Computed values

| compound | symmetry | system | functional | remark | E_surf [J m⁻²] |
|---|---|---|---|---|---|
| orthorhombic HfZrSiN4(1 1 0) surface | Imma, orthorhombic | - | r2SCAN | - | 1.3 |
| monoclinic beryllium platinum selenide Be15PtSe16(3 1 0) surface | C2/m, monoclinic | - | r2SCAN | perhaps lowered by a distortion | 0.0 |
| orthorhombic Al2BN3(3 1 0) surface | Cmc21, orthorhombic | - | r2SCAN | - | 2.0 |
| cubic neodymium platinum antimonide NdPtSb(1 0 0) surface | F-43m, cubic | - | r2SCAN | - | 1.0 |
| orthorhombic PaHf2O2N3(0 1 0) surface | Cmcm, orthorhombic | - | r2SCAN | - | 1.1 |
| cubic TaW2Mo intermetallic | Fm-3m, cubic | (3 3 1) surface | r2SCAN | - | 3.5 |
| orthorhombic Ca8Ga12O25(O2) | Cmm2, orthorhombic | (0 1 0) surface | r2SCAN | - | 1.2 |
| monoclinic sodium cuprate(III) | C2/m, monoclinic | (1 0 -1) surface | PBEsol | - | 0.3 |
| tetragonal barium zinc germanide Ba4Zn4Ge19(1 1 0) surface | I-42m, tetragonal | - | r2SCAN | - | 0.8 |
| triclinic Mg15AlSi15BAs24P8(1 -1 0) surface | P1, triclinic | - | r2SCAN | may be polar | 0.8 |
| monoclinic LiNiSn intermetallic | P21/m, monoclinic | (1 0 -1) surface, without spin polarization | r2SCAN | perhaps lowered by a distortion | 0.8 |
| VO2Cl | P4/n | (100) surface | r2SCAN+rVV10 | - | 0.2 |
| monoclinic MgZnSnIrSbO8(1 1 0) surface | P2, monoclinic | - | r2SCAN | may be polar | 1.2 |
| orthorhombic Lu2Mg2Ga2HfGeO12(0 1 1) surface | Ibca, orthorhombic | - | r2SCAN | - | 1.7 |
| Sc4ZrN5 | Immm | (105) surface | r2SCAN | - | 1.4 |
| rhombohedral NiTh(BO3)2(10-11) surface | R-3, rhombohedral | - | r2SCAN+U | - | 0.9 |
| rhombohedral molybdenum nitride Mo3N4(0001) surface | R-3m, rhombohedral | - | r2SCAN+rVV10 | - | 2.0 |
| orthorhombic ThPt12 intermetallic | Immm, orthorhombic | (1 1 0) surface | r2SCAN | - | 1.5 |
| triclinic HgIn14Ge6S28(1 0 2) surface | P1, triclinic | - | r2SCAN | - | 0.3 |
| MnFe5Al2 | P-4m2 | (001) surface | r2SCAN | - | 1.8 |
| tetragonal V2Ru intermetallic | I4/mmm, tetragonal | (2 1 1) surface | r2SCAN | - | 3.3 |
| orthorhombic copper titanate(3 1 0) surface | Imm2, orthorhombic | - | r2SCAN+U | - | 1.2 |
| Be20PoS19 | I-4 | (100) surface | r2SCAN | - | 1.1 |
| orthorhombic platinum aluminum oxide PtAlO4(0 1 0) surface | Cmmm, orthorhombic | - | r2SCAN | - | 0.8 |
| monoclinic manganese iron silicide MnFeSi2(1 1 0) surface | P21, monoclinic | - | r2SCAN | - | 1.8 |
| tetragonal ZrIrPt2 intermetallic | P4/mmm, tetragonal | (1 1 1) surface | r2SCAN | - | 2.2 |
| tetragonal copper aluminum selenide Cu6Al19Se32(1 0 0) surface | P-4, tetragonal | - | r2SCAN | - | 0.6 |
| Co5Si | P-3m1 | (10-10) surface | r2SCAN | - | 2.5 |
| monoclinic tantalum vanadium carbide Ta2V2C3(0 0 1) surface | C2/m, monoclinic | - | r2SCAN | - | 2.4 |
| trigonal LaZr2CN2(01-13) surface | P-3m1, trigonal | - | r2SCAN | - | 1.4 |
| monoclinic rhodium platinum germanide Rh3PtGe4(0 0 1) surface | Pm, monoclinic | - | r2SCAN | - | 1.7 |
| Y6RhSe5 | C2/m | (010) surface | r2SCAN | - | 0.8 |